Computed values

Task: estimate the SevenNet-0 (machine-learned potential) result for TeMoO6 (P4mm).
Answer: elastic stiffness c44 52.00 GPa, ν_VRH 0.248, polycrystalline longitudinal sound velocity 7.546 km/s, S-wave velocity of the polycrystalline material 4.368 km/s and Debye temperature from elastic constants 596.4 K

Q: What does HSE06@PBE give for trigonal ordered In0.125Ga0.875Se (P3m1, No. 156)?
A: The calculated direct band gap is 1.520 eV.

Task: estimate the DFT-PBE result for Hf3TiN4 (Pm-3m).
Answer: ν_VRH 0.245, polycrystalline longitudinal sound velocity 6.442 km/s, S-wave velocity of the polycrystalline material 3.743 km/s and Debye temperature from elastic constants 551.2 K

Task: estimate the DFT (r2SCAN) result for rhombohedral MnSnCl6 (R3, No. 146) (under biaxial strain of +2% in the (0001) plane).
Answer: magnetic moment per atom 0.62 μB/atom

Task: estimate the DFT-PBE result for Ga3Al3P2As4 (P3m1) (+3.38% shear strain between [1-100] and [0001]) (remark: doubtful).
Answer: electron effective mass m* 0.11 m_e

Task: estimate the DFT (LDA) result for a sheet of C.
Answer: lowest q = 0 optical phonon frequency ν_opt (minus sign if imaginary) 893.8 cm-1

Task: estimate the DFT-PBE result for AlBiO2Te (I4mm).
Answer: mass density 6.630 g cm⁻³, nearest-neighbor distance averaged over all atoms 2.276 Å, length of lattice vector a 3.798 Å, cell length c 13.74 Å and average nearest-neighbor distance at the 4-coordinate Al site 1.904 Å

Task: estimate the AM05 result for orthorhombic Ti3NiSi4 (Pmm2, No. 25) (P = 4 GPa).
Answer: average DOS within approximately ±0.2 eV of the Fermi level 0.567 states/eV per atom

Q: What does rSCAN give for rhombohedral YBi2FeO6 (R3, No. 146)?
A: The magnetic moment per atom is 0.50 μB/atom.

Q: What does DFT-PBE give for trigonal AgPd6AuSn4 (P-3m1, No. 164) (P = 6 GPa) (remark: doubtful)?
A: The average DOS within approximately ±0.4 eV of the Fermi level is 0.355 states/eV per atom.

Q: What does RPBE+D3(BJ) give for K6ZnS4 (P63mc) (on the lattice of K6ZnSe4)?
A: The calculated energy gap is 1.91 eV.

Q: What does DFT (r2SCAN) give for orthorhombic Ti2NbVSi4 (Pmmm, No. 47) (under biaxial strain of +3% in the (001) plane, other dimensions fixed)?
A: The average DOS within approximately ±0.2 eV of the Fermi level is 0.561 states/eV per atom.

Q: What does DFT-PBEsol give for cubic Nb3Ag (Pm-3m, No. 221)?
A: The calculated energy gap is 0.00 eV.
As measured, Nb3Ag (phase not stated) has a band gap of 0 eV (a metal, no gap).

Task: estimate the DFT-PBE result for monoclinic ordered In0.75Ga0.25N (Cm, No. 8).
Answer: cell volume per atom 14.9 A^3/atom

Task: estimate the DFT-PBEsol result for monoclinic Ru2Rh (C2/c, No. 15) (ε_[001] = -2.4%, uniaxial).
Answer: average DOS within approximately ±0.2 eV of the Fermi level 0.858 states/eV per atom

Q: What does rVV10 give for tetragonal CoAgAl2 (P4/mmm, No. 123)?
A: The average DOS within approximately ±0.2 eV of the Fermi level is 0.306 states/eV per atom, the ⟨vF⟩ is 6.681 10⁵ m/s, the spin polarization near the Fermi level is 13.25 % and the largest local magnetic moment (spin contribution) is 0.577 μB.

Task: estimate the rVV10 result for trigonal GeGa3SbSe7 (P3m1, No. 156).
Answer: calculated energy gap 0.00 eV

Q: What does PET-MAD-S 1.6 (machine-learned potential) give for Ga3AlP4 (P-4m2) (on the lattice of Ga3AlAs4)?
A: The elastic stiffness c44 is 53.23 GPa, the ν_VRH is 0.156, the polycrystalline longitudinal sound velocity is 5.733 km/s, the S-wave velocity of the polycrystalline material is 3.659 km/s and the Debye temperature from elastic constants is 421.9 K.

Task: estimate the PET-MAD-S 1.6+D3(BJ) (machine-learned potential) result for monoclinic SnSSe (P2/m, No. 10).
Answer: GH 19.49 GPa and Young's modulus E in the Hill approximation 49.66 GPa

Task: estimate the DFT-PBE result for orthorhombic Ta2NbCN2 (Imm2, No. 44) (under biaxial strain of -1% in the (001) plane).
Answer: calculated energy gap 0.00 eV

Task: estimate the DFT-PBE result for InGa3As2Sb2 (Amm2) (+4.5% biaxial strain in the (010) plane, other dimensions held).
Answer: elastic strain energy 36.24 meV per atom and mean biaxial stress (tension positive) 4.176 GPa

Task: estimate the DFT (r2SCAN) result for monoclinic ordered CdS0.75Se0.25 (C2/m, No. 12) (under biaxial strain of -1% in the (001) plane).
Answer: longest Se bond length in the first coordination shell 2.813 Å and out-of-plane strain ε⊥ for the (001) orientation 0.854 %

Task: estimate the DFT-PBE result for monoclinic Al6P2As3Sb (Cm, No. 8) (ε_[001] = +1.6%, uniaxial).
Answer: length of lattice vector a 6.984 Å, b-axis lattice constant 12.10 Å, cell length c 6.756 Å, mass density 3.318 g cm⁻³, nearest-neighbor distance averaged over all atoms 2.456 Å and minimum distance from P to its nearest neighbors 2.422 Å

Task: estimate the DFT-PBEsol result for SnHfSi2O8 (Cm).
Answer: electron effective mass m* 0.40 m_e

Q: What does RPBE give for orthorhombic HfGeSi2O8 (Immm, No. 71) (remark: without LO-TO splitting)?
A: The highest-frequency Γ mode without LO–TO splitting is 877 cm-1.

Q: What does DFT-PBEsol give for rhombohedral ordered Sc0.6In0.4N (R-3m, No. 166) ([0001] axis strained by -3.6%, remaining dimensions unchanged)?
A: The nearest-neighbor distance averaged over all atoms is 2.229 Å, the minimum distance from In to its nearest neighbors is 2.285 Å and the longest In bond length in the first coordination shell is 2.287 Å.

Q: What does rev-vdW-DF2 give for cubic PtAs2 (Pa-3, No. 205)?
A: The polycrystalline longitudinal sound velocity is 4.921 km/s, the S-wave velocity of the polycrystalline material is 2.860 km/s and the Debye temperature from elastic constants is 356.4 K.
Experiment gives it a Debye temperature of 325 K (approximate).

Task: estimate the DFT (r2SCAN) result for rhombohedral LaBiFe2O6 (R3, No. 146) (under biaxial strain of +1.6% in the (0001) plane, other dimensions fixed).
Answer: largest local magnetic moment (spin contribution) 3.940 μB, elastic strain energy 7.660 meV per atom and mean biaxial stress (tension positive) 5.946 GPa

Q: What does SCAN give for tetragonal WSO6 (P4/mmm, No. 123)?
A: The total density of states (TDOS) at EF is 0.528 states/eV per atom.

Task: estimate the PET-OMat-S (machine-learned potential) result for tetragonal Ni6SiSe2 (I4mm, No. 107).
Answer: cell volume per atom 13.0 A^3/atom

Task: estimate the DFT-PBE result for rhombohedral CoNiTi2O6 (R3, No. 146).
Answer: formation energy per atom -2.10 eV per atom

Task: estimate the r2SCAN+D3(BJ)-ATM result for rock-salt TiN (Fm-3m) (-2% uniaxial strain along [001]) (remark: without LO-TO splitting).
Answer: highest-frequency Γ mode without LO–TO splitting 592 cm-1